According to r²SCAN, tetragonal Mo2NaO8Tb in I-4, No. 82 has a formation energy of -2.63 eV/atom.

At the r²SCAN level, monoclinic O8SnZr3 in P2, No. 3 shows a formation energy of -3.23 eV/atom.

At the r²SCAN level, triclinic Nd2O7Ti2 in P-1, No. 2 (without spin polarization) shows a formation energy of -3.58 eV/atom.

According to r²SCAN, PaH2 in R-3m has a formation energy of -0.30 eV/atom.

At the r²SCAN level, monoclinic BaO8P2Te in C2/m, No. 12 shows a formation energy of -2.28 eV/atom.

According to r²SCAN, Zn6Ge3Se5S7 in P2221 has a formation energy of -0.69 eV/atom.

According to GGA-PBE, hexagonal CuSiSr in P6_3/mmc, No. 194 has a formation energy of -0.35 eV/atom.

According to r2SCAN+rVV10, monoclinic Ac3B2La3N7 in Cm, No. 8 has a formation energy of -1.51 eV/atom.

At the r²SCAN level, monoclinic ErO6Sc3 in Pc, No. 7 (without spin polarization) shows a formation energy of -3.85 eV/atom.

At the r²SCAN level, Ni2BeSi in P4/mmm shows a formation energy of -0.43 eV/atom.

According to r2SCAN+rVV10, tetragonal Al2Ir2Mg in I4/mmm, No. 139 has a formation energy of -0.75 eV/atom.

At the r²SCAN level, hexagonal LiNbPd6 in P6_3/mmc, No. 194 shows a formation energy of -0.34 eV/atom.

At the r²SCAN level, cubic CuGeTi6 in Pm-3, No. 200 shows a formation energy of -0.26 eV/atom.

At the r2SCAN+rVV10 level, trigonal Ac2CN2O2 in P-3m1, No. 164 shows a formation energy of -2.32 eV/atom.

According to r²SCAN, tetragonal N2YZr in I4_1/amd, No. 141 has a formation energy of -1.93 eV/atom.

At the r²SCAN level, YAg2Cd in Fm-3m shows a formation energy of -0.29 eV/atom.